First-principles data

A (100) slab of ZrPd$_{3}$ (I4/mmm, No. 139) (5.9 Å film) was studied in HSE, where its D(E) averaged from about 0.2 eV below to about 0.2 eV above E$_{F}$ equals 0.367 states/eV per atom.

Within GGA-PBEsol, ZrSc2Sn (P4/mmm) is found to have an average volume per atom of 21.6 A^3/atom.

CaMgNi$_{3}$O$_{8}$ (Cm, No. 8) was studied in GGA-PBEsol, where its energy of mixing ΔE$_{mix}$ (reference states: Ca$_{2}$Ni$_{3}$O$_{8}$ and Mg$_{2}$Ni$_{3}$O$_{8}$, both in space group C2/m) equals 17.79 meV atom⁻¹.

Within HSEsol, a (110) slab of La$_{3}$Ag$_{4}$Sn$_{2}$Ge$_{2}$ (C2/m, No. 12) (19.4 Å film) is found to have a WF of 3.63 eV.

Within r²SCAN, a N$_\text{C}$ center (next to 6 Ti) in TaNb$_{4}$Ti$_{2}$C$_{7}$ (R$\bar{3}$m, No. 166) (4.76% N) is found to have a D(E) averaged from about 0.4 eV below to about 0.4 eV above E$_{F}$ of 0.315 states/eV per atom.

A (001) thin film of BaIr$_{4}$In$_{6}$ (about 10 Å thick (on the ordered crystal's own axes), with Ga for the outermost In) was studied in HSE (remark: doubtful: this k-mesh is coarse for a metal), where its WF equals 3.80 eV.

Ti$_{2}$Ta$_{2}$C$_{3}$ (C2/m, No. 12) was studied in r2SCAN+SOC, where its formation energy per atom equals -0.93 eV atom⁻¹.

Within r²SCAN, a Ta$_\text{Zr}$ center (site 1 of 2) in HfZr$_{6}$In (P$\bar{6}$m2, No. 187) (8.33% Ta) is found to have a D(E) averaged from about 0.4 eV below to about 0.4 eV above E$_{F}$ of 0.913 states/eV per atom.

Within GGA-PBEsol, CdZn$_{2}$S$_{2}$Te (P3m1, No. 156) is found to have a lowest optical phonon frequency at Γ (imaginary shown as negative) of 42.53 cm^-1.

A neutral N interstitial in Sr3Ta4O12 (Im-3) (38-atom cell) was studied in SCAN+rVV10, where its D(E) averaged from about 0.4 eV below to about 0.4 eV above E$_{F}$ equals 0.089 states/eV per atom.

Within optPBE-vdW, wurtz-kesterite Cu$_{2}$ZnSiS$_{4}$ is found to have a computed width of the largest electronic gap close to E$_{F}$ of 1.766 eV and a computed HOMO-LUMO gap of 1.766 eV. Experimentally, Cu2ZnSiS4 (α, orthorhombic) has a band gap of 3.04 eV.

Co substituting for Fe in Ca2LaFeO6 (R-3) (1 in 4) was studied in r²SCAN (remark: not the ground state), where its substitution energy E$_{sub}$ equals 1.95 eV.

A V$_\text{Y}^{×}$ center in YAlGe (I4/mmm, No. 139) (30-atom cell, from the pure elements) was studied in HSE (remark: doubtful: it includes the strain energy of another functional's geometry), where its energy of formation equals 3.04 eV.

Within EAM (force field), Pd4Au2Cu5 (C2/m) is found to have an average volume per atom of 14.0 A^3/atom.

A V$_\text{O}^{×}$ center in SnGeSiO$_{6}$ (P312, No. 149) (27-atom cell, from the pure elements) was studied in LAK (remark: doubtful: it includes the strain energy of another functional's geometry), where its energy of formation equals 5.26 eV.

A sheet of TiSnSSe3 was studied in DFT-LDA (remark: doubtful), where its WF equals 6.04 eV.

Within BEEF-vdW, a V$_\text{Sc}^{×}$ center (site 5 of 5) in MgSc$_{14}$Hf (P4/mmm, No. 123) (32-atom cell, from the pure elements) (remark: doubtful: it includes the strain energy of another functional's geometry) is found to have an energy of formation of 1.83 eV.

Sb substituting for S in Fr2MgS2 (Ibam) (1 in 12) was studied in GGA-PBEsol, where its substitution energy E$_{sub}$ equals 3.17 eV.

A Sb$_\text{Sn}$ center in ordered Sn$_{0.2}$Ge$_{0.8}$ (C2/m, No. 12) (1 in 6) was studied in r²SCAN, where its substitution energy E$_{sub}$ equals 0.24 eV.

Within rVV10, a V$_\text{Se}^{×}$ center in NbSiSe (P4/nmm, No. 129) (48-atom cell, from the pure elements) is found to have an energy of formation of 2.82 eV.

Within HSE, an Ag$_\text{Rh}$ center (4-fold site) in La$_{2}$Rh$_{3}$CuAl$_{4}$ (P$\bar{4}$m2, No. 115) (1 in 12) is found to have a D(E) averaged from about 0.4 eV below to about 0.4 eV above E$_{F}$ of 0.590 states/eV per atom.

Within PET-OMAD-S (machine-learned potential), the (001) surface of ScPd4As2 (P42/mnm) (10.0 Å film) is found to have an E$_{surf}$ of 1.26 J/m2.

Within r²SCAN, a Bi$_\text{Po}$ center in Cd$_{2}$SPo (I$\bar{4}$2d, No. 122) (1 in 8) is found to have a cell parameter a of 6.386 Å, a unit-cell parameter c of 12.25 Å, an average nearest-neighbor distance at the 4-coordinate dopant site of 2.867 Å and an atomic volume change ΔΩ/Ω$_{0}$ of -0.151 %.

Within r2SCAN+D3(BJ), ordered AlAs$_{0.5}$Sb$_{0.5}$ (Pmc2$_{1}$, No. 26) is found to have a conduction-band effective mass of 0.20 m_0.

A (110) slab of CaMgLa$_{2}$ (P4/mmm, No. 123) (14.1 Å film) was studied in HSE, where its WF equals 2.87 eV.

Within r²SCAN, Ru substituting for Al in delafossite CuAlO2 (R-3m) (1 in 7) is found to have a computed HOMO-LUMO gap of 0.649 eV.

Within DFT-LDA, HfTi$_{2}$C$_{3}$ (I4/mmm, No. 139) is found to have a D(E) averaged from about 0.2 eV below to about 0.2 eV above E$_{F}$ of 0.144 states/eV per atom.

Within r2SCAN+D3(BJ), TaMoReS6 (Cm) is found to have an average volume per atom of 18.1 A^3/atom.

U$_{2}$RuGa$_{8}$ (P4/mmm, No. 123) was studied in HISS (remark: not the ground state), where its D(E) averaged from about 0.4 eV below to about 0.4 eV above E$_{F}$ equals 0.262 states/eV per atom, its degree of spin polarisation around E$_{F}$ equals -12.25 % and its largest on-site spin moment equals 2.373 μ_B.

Sn2TeS6 (P-31m) was studied in rev-vdW-DF2 (remark: doubtful: it includes the strain energy of another functional's geometry), where its formation energy per atom equals -0.35 eV atom⁻¹.

Bi4Se7S (Cm) was studied in rev-vdW-DF2 (remark: doubtful), where its conduction-band effective mass equals 0.22 m_0.

Within r²SCAN, the (001) surface of AgInSn3 (C2/m) (11.6 Å film) is found to have a WF of 4.10 eV.